Simulation summary

crystal	system	functional	remark	surface segregation energy of an interstitial solute from bulk MoSi2 onto the TiN fracture surface (< 0 when bound) [eV]
interstitial H at the coincidence interface of tetragonal MoSi2(110) with TiN(001)	one solute atom per 1.06 nm², matched at 6:12 surface cells, rotated by 1.7°, TiN strained by 2.7% and -3.8%	DFT-r2SCAN	not checked against measurements; an idealized interface, with no sites tried inside the TiN	-1.06